Computed values

PBE gives H substituting for O (next to 2 Ir and 1 Ti) in TiIrO4 (space group Cmmm) (1 in 16) a density of states within about 0.4 eV of the Fermi level of 0.306 states/eV per atom. GFN1-xTB (tight binding) predicts that Sb_Nb in 3R-niobium disulfide (space group R3m) (x_Sb = 14.3%) (remark: doubtful: it relaxed to a cell whose proportions differ from the given one's by over 8%) has a density of states within about 0.4 eV of the Fermi level of 0.690 states/eV per atom. PBEsol predicts that Cu6TeS2Se3 (space group P3m1) has a density of states within about 0.4 eV of the Fermi level of 0.340 states/eV per atom. PBE predicts that a neutral Se vacancy in a sheet of TaSe2 (36-atom cell) has a density of states within about 0.4 eV of the Fermi level of 0.337 states/eV per atom. GFN1-xTB (tight binding) gives NbWSe4 (space group P-6m2) a density of states within about 0.4 eV of the Fermi level of 0.579 states/eV per atom. PBE gives neutral Mg_i in BaMg4Si3 (space group P4/mmm) (32-atom supercell) a density of states within about 0.4 eV of the Fermi level of 0.224 states/eV per atom. vdW-DF-C09 gives Zr2Mo2S7Br (space group Cm) (far configuration) (remark: doubtful) a density of states within about 0.4 eV of the Fermi level of 0.365 states/eV per atom. GFN1-xTB (tight binding) gives Ga_Cu in CuTi2S4 (space group I4_1/amd) (1/4 substitution) a density of states within about 0.4 eV of the Fermi level of 1.176 states/eV per atom. PBEsol predicts that Al_Si in Si4GeC3 (space group P-43m) (1/16 substitution) has a density of states within about 0.4 eV of the Fermi level of 0.192 states/eV per atom. PBEsol predicts that Ni2CdO4 (space group I4_1/a) has a density of states within about 0.4 eV of the Fermi level of 0.335 states/eV per atom, a spin polarisation near the Fermi level of 53.77 % and a largest spin moment on one atom of 0.693 μB. r2SCAN+rVV10 gives Al8N5P3 (space group P3m1) a density of states within about 0.4 eV of the Fermi level of 0.043 states/eV per atom. r2SCAN predicts that neutral B_i in Hf2Ta3NbN6 (space group P-6m2) (48-atom supercell) has a density of states within about 0.4 eV of the Fermi level of 0.271 states/eV per atom. PBEsol predicts that YSc4N5 (space group I4/mmm) has a density of states within about 0.4 eV of the Fermi level of 0.044 states/eV per atom. r2SCAN predicts that neutral Vac_Nb in Ta2NbC3 (space group P-3m1) (24-atom supercell) has a density of states within about 0.4 eV of the Fermi level of 0.264 states/eV per atom. revPBE gives Ta5NbW6 (space group Cm) a density of states within about 0.4 eV of the Fermi level of 0.700 states/eV per atom. LDA predicts that Br substituting for Te in SnTe2 (space group Pa-3) (1 in 16) has a density of states within about 0.4 eV of the Fermi level of 0.293 states/eV per atom. PBEsol predicts that Pb_Ga (9-fold site) in Ti5Ga4 (space group P6_3/mcm) (1/16 substitution) has a density of states within about 0.4 eV of the Fermi level of 1.006 states/eV per atom. PBEsol gives neutral Vac_Nb in TaNbC2 (space group P4/mmm) (32-atom supercell) a density of states within about 0.4 eV of the Fermi level of 0.327 states/eV per atom. optB88-vdW gives L12 YAl3 (space group Pm-3m) a density of states within about 0.4 eV of the Fermi level of 0.333 states/eV per atom. PBE predicts that neutral Co_Ni in CoNiSi4 (space group P4/mmm) (24-atom supercell) has a density of states within about 0.4 eV of the Fermi level of 0.235 states/eV per atom. r2SCAN predicts that Sn_Al (next to 9 Al and 3 Mo) in NbMoAl10 (space group R-3) (1/40 substitution) has a density of states within about 0.4 eV of the Fermi level of 0.208 states/eV per atom. PBEsol gives Hf2TiN3 (space group Immm) a density of states within about 0.4 eV of the Fermi level of 0.367 states/eV per atom, a Drude plasma energy (mean over directions) of 7.468 eV, a resistivity times mean free path, ρλ (mean over directions) of 7.276 10⁻¹⁶ Ω m² and an energy of mixing from HfN and TiN in the Fm-3m structure of 17.39 meV/atom. PBE predicts that Si_Ge (site 1 of 2) in LiGe (space group I4_1/amd) (x_Si = 16.7%) has a density of states within about 0.4 eV of the Fermi level of 0.214 states/eV per atom. RPBE gives a neutral Ga vacancy (next to 3 As and 1 P) in Ga4N2PAs (space group P3m1) (32-atom cell) a density of states within about 0.4 eV of the Fermi level of 0.136 states/eV per atom.